| compound | case | method | nearest-neighbor S-W distance (shortest) [angstrom] | sulfur solute charge by Bader partitioning [e] | normal expansion relative to the clean grain boundary [angstrom] |
|---|---|---|---|---|---|
| S at the Σ3 (112)[1-10] symmetric tilt grain boundary (coherent twin) in bcc W | substituting for W, 2.71 solute atoms per nm² | DFT-r2SCAN | 2.45 | -1.07 | -0.08 |